Calculated properties

* Au₂GaTe₃(010) slab (space group Cc), film thickness 6.6 Å: r²SCAN+SOC work function 5.24 eV
* Hf4FePt (space group P4/mcc), (101) surface, 8.3 Å film: PBEsol work function 3.91 eV
* Br₄KOOs (space group C2/m), freestanding sheet, layer count 1: vdW-DF-cx (remark: doubtful) work function 6.21 eV
* Ir₂PdSi₂(100) slab (space group P4/mbm), film thickness 14.0 Å: LDA work function 5.31 eV
* AsPd₂Se(001) slab (space group P2₁/c), film thickness 8.5 Å: AM05 work function 4.87 eV
* ordered W₀.₅Mo₀.₅Te₂, W-site Nb in a sheet, 1 of 6 replaced: r2SCAN work function 5.09 eV
* Al₅Si(101̄0) slab (space group P6̄2m), film thickness 16.9 Å: r2SCAN work function 4.15 eV
* MoNbSe₂Te₂ (space group Cm), freestanding sheet, layer count 1: LDA (remark: doubtful) work function 5.19 eV
* Au4Sn2Bi3 (space group C2/m), (001) surface, 8.1 Å film: r2SCAN work function 4.29 eV
* CuIr₂Ta(100) slab (space group I4/mmm), film thickness 5.9 Å: r²SCAN+SOC work function 4.84 eV
* Rh₂Sn₂Sr(101) slab (space group I4/mmm), film thickness 8.2 Å: r2SCAN work function 4.06 eV
* AsMnSe, (001)-oriented film, approximately 8 Å thick, indexed in the ordered unit cell, with P on the outermost As sites: PBEsol work function 4.90 eV
* La8Ag2Al (space group C2/m), (110) surface, 9.8 Å film: HISS work function 2.70 eV
* Au2SnSb (space group R-3m), (11-20) surface, 4.1 Å film: LDA work function 4.33 eV
* B₆Nb₂Y(101̄0) slab (space group P6/mmm), film thickness 4.7 Å: r2SCAN work function 4.85 eV
* FeMn₄Ta₅(110) slab (space group P4/mmm), film thickness 6.4 Å: PBEsol work function 4.75 eV